LDA predicts that NbZnNO (space group P4/nmm, no. 129) has a formation energy of -1.0 eV per atom.
r2SCAN-L gives Ge3Se2S (space group Amm2, no. 38) ((001) biaxial strain, ε = -0.8%) a density of states within about 0.2 eV of the Fermi level of 0.072 states/eV per atom.
PBEsol+D3(BJ) gives Ba2AlSnAs (space group P2_1/m, no. 11) (remark: doubtful: it includes the strain energy of another functional's geometry) a formation energy of -0.8 eV per atom.
MACE-MPA-0 (machine-learned potential) predicts that Nb2PtAl3 (space group R-3m) has a formation energy of -0.7 eV per atom.
r2SCAN gives NiAg2Cu4 (space group R3m) (at 5 GPa) a lattice constant a of 2.639 Å, a lattice constant c of 44.20 Å, a density of 9.878 g/cm³, a mean distance to the nearest neighbour of 2.516 Å, a shortest distance from Ni to its first shell of neighbours of 2.447 Å and a longest distance from Ni to its first shell of neighbours of 2.673 Å.
M06-SX gives IrAgCuAl5 (space group P3m1, no. 156) a calculated band gap of 0.0 eV.
vdW-DF predicts that WTaTe4 (space group Cmm2, no. 35) has a density of states within about 0.2 eV of the Fermi level of 0.549 states/eV per atom.
PET-OMat-S (machine-learned potential) predicts that AgNaIn2S4 (space group I-42m, no. 121) (remark: without LO-TO splitting) has a highest zone-center phonon frequency of 294 cm⁻¹.
r2SCAN predicts that Ag4Sn3Se8 (space group R-3m) (-0.8% biaxial strain in the (11-20) plane) has a calculated band gap of 0.0 eV.
TASK predicts that Cr7Ga3 (space group C2/m) (remark: doubtful) has a calculated band gap of 0.0 eV.
GW (G₀W₀@r2SCAN) gives CsMg3ZnPAs2 (space group Pmm2, no. 25) (ε_biax = -1.5% in the (010) plane, all other strains zero) a calculated smallest direct gap of 1.857 eV and a median energy of the optical transitions of 5.044 eV.
HSE06+D3 gives C13H9BrN2O2Te (space group P2_1/c, no. 14) a calculated band gap of 2.2 eV.
PBEsol+SOC gives HfNi6Ge6 (space group P6/mmm, no. 191) ((0001) biaxial strain, ε = -1.5%) a calculated band gap of 0.0 eV.
HSE06 predicts that BaAl2O4 (space group P6322) (-1.2% biaxial strain in the (0001) plane) has a lattice constant a of 5.147 Å, a lattice constant c of 8.935 Å, a density of 4.137 g/cm³, a mean distance to the nearest neighbour of 1.905 Å, a shortest distance from Al to its first shell of neighbours of 1.744 Å and a longest distance from Al to its first shell of neighbours of 1.744 Å. As measured, unstrained BaAl2O4 (P63) has a density of 3.99 g/cm³. As measured, unstrained BaAl2O4 (P6322) has a = 5.224, c = 8.795 Å.
SevenNet-l3i5 (machine-learned potential) gives LuGaAl2O6 (space group P4/mmm, no. 123) (remark: without LO-TO splitting) a highest zone-center phonon frequency of 881 cm⁻¹.
PBEsol gives Nb2Rh2InSb (space group I-42d, no. 122) (remark: doubtful: the gap is so narrow that the bands may be inverted) a mean electron effective mass of 0.20 electron masses.